DFT results

Ca2Co2CuO5 in Amm2 | GGA-PBEsol (remark: doubtful: the cell and its end members may not have kept one structure) | energy of mixing from Ca2Cu3O5 and Ca2Co3O5 in the Cmmm structure: 5.710 meV/atom
Ca2CoCu2O5 in Cmmm | GGA-PBEsol (remark: doubtful: the cell and its end members may not have kept one structure) | energy of mixing from Ca2Cu3O5 and Ca2Co3O5 in the Cmmm structure: 11.78 meV/atom